DFT results

Al(C₂H₅)Cl₂ on the Al-terminated (10-11) surface of Ni₂Al₃ was studied in RPBE//rev-vdW-DF2 (remark: the same calculation in rev-vdW-DF2 missed its lab check), where its chemisorption or physisorption energy (negative if bound) equals -1.58 eV and its formation energy referenced to solid Al and gas-phase CH₄, HCl and H₂ equals -2.08 eV.
Within DFT (PBEsol), charge-compensated Tm-doped tetragonal ZrO₂ (P42/nmc) with Tm on 18.8% of cation sites and vacancies on 4.69% of O sites (no applied stress, one SQS realization with cell contents Zr₂₆Tm₆O₆₁) (remark: the same calculation in r2SCAN+rVV10 missed its lab check; the polar phase is strongly distorted; nearer to cubic than to tetragonal) is found to have a relative energy (polar Pca2_1 phase = 0) of -64.8 meV per formula unit.
Within PBEsol on HSE06 geometries, a pair made of hafnium replacing zirconium and nitrogen replacing oxygen (Hf_{Zr}–N_{O}) in monoclinic ZrO₂ (P2₁/c, #14) (charge 0, spin 1/2, on the O site with 3 Zr at a mean 2.09 Å, about C1 symmetry, nucleus: Zr with 6 O at 2.07 to 2.28 Å and 1 N at 2.12 Å, 2.12 Å from the atom with the most spin) (remark: this charge is never the stable one) is found to have a quadrupole interaction constant eQV_zz/h for zirconium-91 of -21.9 MHz and an atomic spin population (Voronoi partitioning) of 0.006 electrons.
Within hybrid DFT (HSE06), a vacancy of Ge next to interstitial F in diamond-cubic Ge (Fd-3m) (in its lowest form at each charge) (remark: it may have changed its form) is found to have a charge transition level ε(+1/0) relative to the VBM at -2% biaxial strain in the (001) plane, most favorable defect orientation of 0.062 eV.